First-principles data

formula & space group & system & method & remark & result \\
\hline
2H-WSe$_2$ & - & W vacancy, net magnetization 2 μB (q = 0), 3 μB (q = -1), metastable geometry for q = 0 & HISS & the spin is unsure; the carrier changes its orbital on the way; such barriers missed their lab check, and real ones can be far lower & Marcus capture barrier (hole capture at charge -1) 0.24 eV \\
A-type La$_2$O$_3$ & - & N dopant on an O site neighboring a Zr dopant on a La site, charge +1, spin 1/2, on the O site with 6 La at a mean 2.73 Å, about C1 symmetry, nucleus: La with 6 O at 2.36 to 2.81 Å and 1 N at 2.64 Å, 2.64 Å from the atom with the most spin & r2SCAN on HSE06 geometries & this charge is never the stable one & net spin on the atom (in its Voronoi cell) 0.039 electrons \\
the reactant complex of the gas-phase protolysis TaI5 + PH3 → Ta(PH2)I4 + HI & - & singlet & PW6B95-D3(BJ)//ωB97X-D3(BJ) & not checked against measurements & enthalpy at 298 K relative to the separated reactants -79.4 kJ/mol \\
amorphous In-Ga-Zn oxide (In:Ga:Zn = 3:1:2) & - & O atom (bonded to 2 In and 2 Zn; 3.30 Å from the defect) at an O vacancy (charge 0; the missing O was bonded to 1 In and 2 Zn; nearest metals Zn at 1.7 Å, Zn at 1.8 Å, In at 1.8 Å, In at 3.2 Å and Ga at 3.5 Å) & r²SCAN & such values missed their lab check; a learned potential made the glass & quadrupole coupling C_Q of ¹⁷O 2.68 MHz; field-gradient asymmetry η 0.89 \\
rutile SnO$_2$ & P4$_2$/mnm & Ru dopant on a Sn site, charge +1, spin 3/2, about D2h symmetry, nucleus: Sn with 6 O at 2.06 to 2.13 Å, 3.74 Å from the atom with the most spin, mean of 4 alike & r2SCAN on HSE06 geometries & - & net spin on the atom (in its Voronoi cell) 0.002 electrons \\
breaking of the Ta-O bond in a cluster model of Ta$_2$O$_5$, TaO(OH)$_2$-OTaO(OH)$_2$, on reaction with HF in the aqueous phase & - & 2 additional explicit water molecules, 1 M etchant, alternative to the lowest pathway found, incoming group binds to the metal first & PBE0-D3(BJ)/SMD//B3LYP-D4 & this method missed its lab check; the metal has fewer neighbors than in many solids, so may react far more easily than its film; the metal may hold too few waters; ωB97M-V's barriers on metals are below measured ones; forms with a further bridge, which can be much lower, were left out & Gibbs energy barrier at 25 °C (largest rise from the reactants or any minimum reached first) 61.3 kJ/mol \\
α-GaN & - & Ca dopant on a Ga site neighboring a Ga vacancy, net magnetization 1 μB (q = -1), 2 μB (q = -2), metastable geometry for q = -2 & r²SCAN & one charge is never the lowest (negative U); the pair isn't bound at some charges; one charge would lose its carrier to a band; such energies were too low in their lab check & vertical photoionization energy (electron release from charge -2) 0.81 eV; vertical emission energy if radiative (hole capture at charge -2) 1.56 eV \\
amorphous In-Zn oxide (In:Zn = 2:1) & - & O atom (bonded to 3 In at 2.15 to 2.19 Å), defect-free, quenched sample 7 & r²SCAN & such values missed their lab check; a learned potential made the glass & quadrupole coupling C_Q of ¹⁷O 2.98 MHz; field-gradient asymmetry η 0.57 \\